First-principles data

| Formula | Theory | Remark | Result |
|---|---|---|---|
| CuI(110) (F-43m)/ZnTe(110) (F-43m) heterointerface | r²SCAN+rVV10 with HSE06 band edges | not checked against measurements | valence band offset ΔEv (positive if lower in ZnTe) -0.07 eV; conduction band offset ΔEc (positive if lower in ZnTe) 0.45 eV |
| IrW/Al2O3 gate stack | r²SCAN | a learned potential made the glass; this method failed a lab check: effective work function on HfO₂ | effective gate work function φm,eff 4.586 eV |
| PdSi/Si(111) interface, with N segregated at the interface | r²SCAN | - | γ_int 0.83 J/m^2 |
| ZrSeS (2L) | r²SCAN+rVV10 | - | normal traction–separation stiffness 59.2 GPa/nm; in-plane interlayer spring constant per unit area (k∥) 16.3 GPa/nm; vertical gap between the layers' outermost atomic centres 3.041 Å |